{"compound": "an O vacancy holding two H in amorphous In-Ga oxide (In:Ga = 3:1)", "system": "mean over sites", "method": "DD-PBE0", "remark": "a learned potential made the glass; not checked against measurements; only 4 of 8 sites gave a value; a larger cell would probably lower r2SCAN's barrier at most sites", "smallest single-jump barrier from two H on metal atoms to molecular H2 in the 0 charge state [eV]": 1.27}
{"compound": "gaseous Nb(OH)4", "system": "name: tetrahydroxoniobium", "method": "binary-encounter-Bethe (BEB) theory on Hartree-Fock orbitals with an ωB97M-V threshold", "remark": "not checked against measurements; Hartree-Fock's electronic state may differ from DFT's", "total EI cross section (50 eV) [Å²]": 9.80, "total EI cross section (70 eV) [Å²]": 11.0, "total EI cross section (100 eV) [Å²]": 11.3, "total EI cross section (200 eV) [Å²]": 9.69, "total EI cross section (500 eV) [Å²]": 6.07, "total EI cross section (1000 eV) [Å²]": 3.77}
{"compound": "the reaction AlH(CH3)2* → AlH(CH3)* + CH3* on Al/Sc-terminated Al3Sc(111)", "method": "r2SCAN+rVV10//rev-vdW-DF2", "remark": "the same calculation in rev-vdW-DF2 missed its lab check", "E_TS − E_IS, with the adsorbed reactant as initial state [eV]": 0.53, "transition-state energy relative to the gas-phase reactant [eV]": -1.28}
{"compound": "a layer of atomic H on the Si-terminated tetragonal WSi2(112) surface", "system": "9.7 H atoms/nm²", "method": "BEEF-vdW on rescaled rev-vdW-DF2 geometries", "remark": "the same calculation in rev-vdW-DF2 missed its lab check on pure metals", "mean adsorption energy per H atom (H taken from gaseous ½ H2, negative if exothermic) [eV]": -0.34}